Computed values

A (10-10) slab of AuCuSb2 (P-3m1, trigonal) (15.1-Å-thick slab) was studied in DFT-PBEsol, where its D(E) averaged from about 0.2 eV below to about 0.2 eV above EF equals 0.332 states/eV per atom.
A (010) slab of HfWO4 (Pmmm, orthorhombic) (10.3-Å-thick slab) was studied in DFT-r2SCAN, where its D(E) averaged from about 0.2 eV below to about 0.2 eV above EF equals 0.595 states/eV per atom.
A (001) film of GaAl4 (about 12 Å thick ({311} on the underlying cubic axes)) was studied in DFT-PBEsol (remark: doubtful), where its D(E) averaged from about 0.2 eV below to about 0.2 eV above EF equals 0.334 states/eV per atom.
Within DFT (LDA), 1T-titanium(IV) selenide (P-3m1, trigonal) is found to have a D(E) averaged from about 0.2 eV below to about 0.2 eV above EF of 0.340 states/eV per atom and an average vF of 3.626 10⁵ m/s.
Within DFT-PBEsol, a (001) slab of B27 iron monoboride (5.9-Å-thick slab) is found to have a D(E) averaged from about 0.2 eV below to about 0.2 eV above EF of 0.606 states/eV per atom, a spin polarization near the Fermi level of -50.19 % and a maximum site-projected spin moment of 1.944 μB.
Within DFT-PBEsol, a (100) slab of nickel monosilicide (NiSi) (Pmmn, orthorhombic) (10.4-Å-thick slab) is found to have a D(E) averaged from about 0.2 eV below to about 0.2 eV above EF of 0.359 states/eV per atom.
A (110) slab of HfTi2N3 (I4/mmm, tetragonal) (4.3-Å-thick slab) was studied in DFT-r2SCAN, where its D(E) averaged from about 0.2 eV below to about 0.2 eV above EF equals 0.505 states/eV per atom.
A freestanding sheet of 2H-tantalum disulphide (3L) was studied in vdW-DF-cx, where its D(E) averaged from about 0.2 eV below to about 0.2 eV above EF equals 0.758 states/eV per atom.
Within DFT-PBE, the (010) surface of SrZrGaSb (Amm2) (8.4 Å film) is found to have a D(E) averaged from about 0.2 eV below to about 0.2 eV above EF of 1.012 states/eV per atom.
Within DFT-PBEsol, Si2CGe (P3m1) is found to have a D(E) averaged from about 0.2 eV below to about 0.2 eV above EF of 0.249 states/eV per atom.
A (001) slab of B1 scandium monoselenide (5.4-Å-thick slab) was studied in DFT-PBE, where its D(E) averaged from about 0.2 eV below to about 0.2 eV above EF equals 0.520 states/eV per atom.
A (10-10) film of WMoGe2 (about 8 Å thick, with Si for the outermost Ge) was studied in DFT-PBEsol, where its D(E) averaged from about 0.2 eV below to about 0.2 eV above EF equals 0.709 states/eV per atom.
A (001) slab of AuInSn (C2/m, monoclinic) (11.6-Å-thick slab) was studied in LDA (VWN), where its D(E) averaged from about 0.2 eV below to about 0.2 eV above EF equals 0.455 states/eV per atom.
Within DFT-PBEsol, Nd2O2Te (I4/mmm) is found to have a D(E) averaged from about 0.2 eV below to about 0.2 eV above EF of 2.656 states/eV per atom, a spin polarization near the Fermi level of 99.99 % and a maximum site-projected spin moment of 2.869 μB.
The (110) surface of B2 AuZn (Pm-3m) (11.2 Å film) was studied in WC, where its D(E) averaged from about 0.2 eV below to about 0.2 eV above EF equals 0.250 states/eV per atom.
Within DFT-PBEsol, a (010) surface slab of TaNb (~14 Å slab cut parallel to {110} of the cubic parent structure, with Ti occupying the outermost Nb sites) is found to have a D(E) averaged from about 0.2 eV below to about 0.2 eV above EF of 1.523 states/eV per atom.
Within DFT (LDA), Nb3NiZn (I4mm, tetragonal) is found to have a D(E) averaged from about 0.2 eV below to about 0.2 eV above EF of 0.705 states/eV per atom.
Within DFT (LDA), the (001) surface of Co2C (Pnnm) (5.7 Å film) is found to have a D(E) averaged from about 0.2 eV below to about 0.2 eV above EF of 1.533 states/eV per atom.
Within DFT-PBE, Ti5C2N3 (C2/m, monoclinic) is found to have a D(E) averaged from about 0.2 eV below to about 0.2 eV above EF of 0.354 states/eV per atom.
A (100) slab of HfMoN2 (Pnnm, orthorhombic) (5.0-Å-thick slab) was studied in DFT-PBEsol, where its D(E) averaged from about 0.2 eV below to about 0.2 eV above EF equals 0.771 states/eV per atom.
Within DFT-PBEsol, the (11-20) surface of CuAlTe2 (R-3m) (6.0 Å film) is found to have a D(E) averaged from about 0.2 eV below to about 0.2 eV above EF of 0.409 states/eV per atom.
TaNbWC3 (I4mm, tetragonal) was studied in MS2, where its D(E) averaged from about 0.2 eV below to about 0.2 eV above EF equals 0.372 states/eV per atom.
Within DFT-PBE, the (110) surface of Ti2CN (P4/mmm) (4.2 Å film) is found to have a D(E) averaged from about 0.2 eV below to about 0.2 eV above EF of 0.391 states/eV per atom.
A (100) surface slab of vanadium(IV) oxide (VO2) (roughly 11 angstroms thick) was studied in DFT (LDA), where its D(E) averaged from about 0.2 eV below to about 0.2 eV above EF equals 0.645 states/eV per atom.
A (100) slab of RuCuAl4 (P4/nmm, tetragonal) (4.1-Å-thick slab) was studied in DFT-PBE, where its D(E) averaged from about 0.2 eV below to about 0.2 eV above EF equals 0.603 states/eV per atom.
Within DFT-PBE, the (100) surface of TiNbGe2Si2 (C2) (6.4 Å film) (remark: doubtful: the k-mesh, or the interpolation on it, may be too coarse) is found to have a D(E) averaged from about 0.2 eV below to about 0.2 eV above EF of 0.562 states/eV per atom.
A (110) surface slab of AlCu (roughly 14 angstroms thick) was studied in DFT (LDA) (remark: doubtful), where its D(E) averaged from about 0.2 eV below to about 0.2 eV above EF equals 0.349 states/eV per atom.
Within DFT (LDA), a freestanding sheet of YVS6 (Pm, monoclinic) (2L) is found to have a D(E) averaged from about 0.2 eV below to about 0.2 eV above EF of 0.303 states/eV per atom.
Cu2Al3 (R-3m, rhombohedral) was studied in DFT-PBE, where its D(E) averaged from about 0.2 eV below to about 0.2 eV above EF equals 0.329 states/eV per atom.
Within r²SCAN+D4, a (10-10) slab of ZnAl2 (P-3m1, trigonal) (14.5-Å-thick slab) is found to have a D(E) averaged from about 0.2 eV below to about 0.2 eV above EF of 0.305 states/eV per atom.
Within PBE+SOC, a (101) film of RuNi (about 8 Å thick ({111} on the underlying cubic axes), with Al for the outermost Ni) is found to have a D(E) averaged from about 0.2 eV below to about 0.2 eV above EF of 1.240 states/eV per atom.
Within DFT-PBE, the (10-10) surface of Al2NP (R-3m) (4.6 Å film) (remark: doubtful: the k-mesh, or the interpolation on it, may be too coarse) is found to have a D(E) averaged from about 0.2 eV below to about 0.2 eV above EF of 0.307 states/eV per atom.